Simulation summary

formula; symmetry; case; method; volume per atom [Å^3/atom]
Pd4CuNiIn6; I4/mmm, no. 139; -; HSEsol; 16
CrRu3; Pm-3m, no. 221; -; PET-OMat-S (machine-learned potential); 13
VMo2PtTe8; P2/m, no. 10; -; rev-vdW-DF2; 26
La4RhCu3; Pmm2, no. 25; -; DFT-r2SCAN; 25
NaIn3P2Te2; P-4m2, no. 115; -; DFT-r2SCAN; 31
SrCrO2; P4/mmm, no. 123; -1% isotropic strain within the (100) plane; optPBE-vdW; 14
NiS2O7; P-1, no. 2; -; PET-OMat-S (machine-learned potential); 14
MgHg4Se2Te3; I-4m2, no. 119; -; DFT-PBEsol; 32